DFT results

- amorphous SiO2 surface with an OH density of 4.1 nm⁻², reaction O-H* + O-Ni(C5H5)* → (O)2Ni* + CpH (later ligand exchange; following O-H* + NiCp2 → O-Ni(C5H5)* + CpH; the grafted Ni is bonded to one O and one OH of the surface), 1.45 nm² cell: transition-state theory on RPBE//r2SCAN+rVV10 (remark: r2SCAN+rVV10 missed its lab check on barriers; a higher saddle may lie on the way; a lower path may exist; one patch of a glass that a learned potential made) base-10 logarithm of the barrier-crossing rate constant in s⁻¹ at 100 °C -3.9, base-10 logarithm of the barrier-crossing rate constant in s⁻¹ at 200 °C -0.4, base-10 logarithm of the barrier-crossing rate constant in s⁻¹ at 300 °C 1.9, base-10 logarithm of the barrier-crossing rate constant in s⁻¹ at 400 °C 3.5